DFT results

1. HgMg5Se2Te4 (P3m1): DFT-PBEsol harmonic mean of the directional hole effective masses 0.311 m0
2. HgSnS2 (mercury tin sulfide) (R3m): optB86b-vdW+U (remark: doubtful) harmonic mean of the directional hole effective masses 0.710 m0
3. In2GaYN4 (Pm), +2% uniaxial strain along [001], other dimensions held: DFT (r2SCAN) (remark: doubtful) harmonic mean of the directional hole effective masses 0.396 m0
4. Ag2SnWO6 (silver tin tungsten oxide) (R-3): DFT (r2SCAN) harmonic mean of the directional hole effective masses 1.971 m0
5. YAl3B2N6 (P3m1): DFT (LDA) harmonic mean of the directional hole effective masses 0.777 m0
6. YSc2InN4 (yttrium scandium indium nitride) (Pmm2), under biaxial strain of -1% in the (001) plane: WC harmonic mean of the directional hole effective masses 0.435 m0
7. Li2BiAsO6 (R3): DFT-PBEsol (remark: doubtful) harmonic mean of the directional hole effective masses 3.247 m0
8. BiFeTa2O8 (bismuth iron tantalum oxide) (Cm): PBE+U harmonic mean of the directional hole effective masses 1.971 m0, largest local spin magnetic moment μ_spin 4.224 μ_B
9. MoSSe (P6_3mc), +0.8% [1-100] uniaxial strain: DFT (LDA) harmonic mean of the directional hole effective masses 0.784 m0, energy difference ΔE with respect to the unstrained lattice 0.638 meV atom⁻¹, axial stress under uniaxial loading (tensile positive) 1.611 GPa
10. ordered Hf0.5Ti0.5O2 (P2_1/c): WC harmonic mean of the directional hole effective masses 2.524 m0
11. LiSnNO (Pca2_1): mBJ harmonic mean of the directional hole effective masses 1.243 m0
12. Sr2HfSnO6 (strontium hafnium tin oxide) (P4/mmm), pressurized to 10 GPa: GLLB-SC harmonic mean of the directional hole effective masses 1.521 m0
13. SnGe2Si3N8 (Pm): DFT-PBE harmonic mean of the directional hole effective masses 1.284 m0
14. Na2SiO3 (Cmc21), -1% biaxial strain in the (010) plane: DFT-PBEsol (remark: doubtful) harmonic mean of the directional hole effective masses 3.161 m0
15. CsYCdSe3 (cesium yttrium cadmium selenide) (Cmcm), +1.2% shear, axes [010] and [001]: DFT (LDA) harmonic mean of the directional hole effective masses 0.416 m0, energy difference ΔE with respect to the unstrained lattice 0.154 meV atom⁻¹, shearing stress (τ) 0.144 GPa
16. ordered In0.2Ga0.4Al0.4As (I-4m2), under biaxial strain of +3% in the (001) plane: DFT-PBEsol (remark: doubtful: the gap is so narrow that the bands may be inverted) harmonic mean of the directional hole effective masses 0.066 m0